DFT results

## In6S7 (P21/m), at 300 K
r2SCAN results
median heat-carrier speed in the most thermally conductive direction: 1.1 km/s
median phonon scattering time for heat-carrying modes in the direction of best heat conduction: 2.0 ps

## MgBe2Se3 (Cc)
r2SCAN results
remark: signs depend on the cell's orientation
SHG coefficient d33: -3.31 pm/V
SHG coefficient d11: 3.19 pm/V
SHG coefficient d12: -2.94 pm/V
SHG coefficient d32: 2.17 pm/V
SHG coefficient d31: 2.14 pm/V
SHG coefficient d13: -0.22 pm/V

## AuInCr4S8 (F-43m)
r2SCAN results
rms vibrational amplitude of gold along a single axis at T = 0 K: 0.042 angstrom
rms vibrational amplitude of indium along a single axis at T = 0 K: 0.038 angstrom
rms vibrational amplitude of chromium along a single axis at T = 0 K: 0.041 angstrom
rms vibrational amplitude of sulfur along a single axis at T = 0 K: 0.048 angstrom

## BaCaCoO4 (P2_1/m)
r2SCAN+U results
remark: has imaginary modes
wavenumber of the most imaginary phonon mode: -41 cm^-1
highest phonon frequency ω_max: 775 cm^-1
highest zone-center longitudinal optical phonon frequency: 772 cm^-1